C (Fd3̄m), diffusion of interstitial Pd, path: the lowest for long-range travel, charge 0
functional: DFT (r2SCAN)
remark: this method missed its lab check
pressure derivative of the migration barrier, dE_m/dP: 0.1 Å^3
dE_m/dε for in-plane biaxial strain, (001) plane (ε > 0 in tension, min. over orientations): -28 meV/%
biaxial strain sensitivity of the activation energy for migration, (001) plane, tension positive, signed maximum over orientations: 15 meV/%
(∂Em/∂ε)_min over orientations, uniaxial stress along [110], tension positive: -374 meV/%
maximum strain derivative of the migration barrier over orientations, uniaxial stress along [110] (tensile strain positive): 376 meV/%